DFT results

A surface Ru atom (bonded to 3 H and 9 Ru, and to C of the adsorbate; 0.7 Å above the adsorbate-free surface's top heavy atom) beside intact adsorbed 1,3-dimethylimidazol-2-ylidene on H_fcc/Ru(0001) at θ_H = 1 (at a coverage of 0.99/nm²) was studied in r2SCAN+rVV10 (remark: at best metastable, as a reacted form is lower), where its Ru-H bond length (min) equals 1.74 Å, its longest Ru-H bond distance equals 1.77 Å, its Ru-Ru bond length (min) equals 2.77 Å, its longest Ru–Ru bond length equals 3.19 Å and its Ru–C bond length to the adsorbate equals 2.06 Å.